Computed values

HSE06 gives a native nitrogen interstitial complexed with a germanium-for-aluminum substitution in wurtzite aluminium nitride (charge +1, spin 1/2, about Cs symmetry, nucleus: N with 1 N at 1.34 Å, 1 Ge at 1.83 Å and 1 Al at 1.88 Å, part of the defect and with the most spin) an isotropic ¹⁴N hyperfine coupling a of 22.0 MHz, an axial ¹⁴N hyperfine coupling b (A∥ = a + 2b) of 30.0 MHz, a quadrupole coupling eQVzz/h of ¹⁴N of -2.72 MHz, a field-gradient asymmetry η of 0.37, a net spin on the atom (in its Voronoi cell) of 0.568 electrons and a net s spin on the atom (in its PAW sphere) of 0.015 electrons.